Simulation summary

CuDyS₂ (Pnma) was studied in r2SCAN, where its mean Bader charge (Dy) equals 1.94 e, its mean Bader charge (Cu) equals 0.49 e and its mean Bader charge (S) equals -1.22 e. Within r2SCAN, As₃LaRh₆Si (P6̄m2) is found to have a mean Bader charge (La) of 1.58 e, a mean Bader charge (Rh) of -0.32 e, a mean Bader charge (Si) of 0.83 e and a mean Bader charge (As) of -0.16 e. Within r2SCAN, Sc4Au3Sn (R-3m) is found to have a mean Bader charge (Sc) of 1.60 e, a mean Bader charge (Au) of -1.61 e and a mean Bader charge (Sn) of -1.57 e. Within r2SCAN, RhPtIn4 (P4/mmm) is found to have a mean Bader charge (Rh) of -1.04 e, a mean Bader charge (Pt) of -1.31 e and a mean Bader charge (In) of 0.59 e. Fe₃Sc₂W (P6₃/mmc) was studied in r2SCAN, where its mean Bader charge (Sc) equals 1.47 e, its mean Bader charge (W) equals -0.85 e and its mean Bader charge (Fe) equals -0.70 e. CoNi₃Si₄ (P2₁/m) was studied in r2SCAN, where its mean Bader charge (Co) equals -0.58 e, its mean Bader charge (Ni) equals -0.51 e and its mean Bader charge (Si) equals 0.53 e. perovskite-type BHoRh₃ was studied in r2SCAN, where its mean Bader charge (Ho) equals 1.66 e, its mean Bader charge (Rh) equals -0.54 e and its mean Bader charge (B) equals -0.05 e. Within r2SCAN, ZrCo4Ga3 (R-3m) is found to have a mean Bader charge (Zr) of 1.45 e, a mean Bader charge (Co) of -0.46 e and a mean Bader charge (Ga) of 0.14 e. Al₉Nb₃Ti₄ (P4/mmm) was studied in r2SCAN, where its mean Bader charge (Ti) equals 0.97 e, its mean Bader charge (Nb) equals -0.32 e and its mean Bader charge (Al) equals -0.32 e. Within r2SCAN, CoGe₂RhV₂ (Pm) is found to have a mean Bader charge (V) of 1.20 e, a mean Bader charge (Co) of -0.81 e, a mean Bader charge (Rh) of -1.18 e and a mean Bader charge (Ge) of -0.20 e. CoNiRh (Imm2) was studied in r2SCAN, where its mean Bader charge (Co) equals 0.31 e, its mean Bader charge (Ni) equals 0.05 e and its mean Bader charge (Rh) equals -0.36 e. Within r²SCAN+rVV10, Cs₂KO₂Pt (Pnnm) is found to have a mean Bader charge (Cs) of 0.75 e, a mean Bader charge (K) of 0.83 e, a mean Bader charge (Pt) of 0.02 e and a mean Bader charge (O) of -1.18 e. Ag3HgCl6 (P21/c) was studied in r²SCAN+rVV10, where its mean Bader charge (Ag) equals 0.72 e, its mean Bader charge (Hg) equals 0.94 e and its mean Bader charge (Cl) equals -0.52 e. fibrous red phosphorus (P) was studied in r²SCAN+rVV10, where its mean Bader charge (P) equals 0.00 e. Au₂InMg₄ (R3̄m) was studied in r2SCAN, where its mean Bader charge (Mg) equals 1.54 e, its mean Bader charge (Au) equals -2.69 e and its mean Bader charge (In) equals -0.76 e. NaSn2(PO4)3 (R-3) was studied in r2SCAN, where its mean Bader charge (Na) equals 0.92 e, its mean Bader charge (Sn) equals 2.79 e, its mean Bader charge (P) equals 3.92 e and its mean Bader charge (O) equals -1.52 e.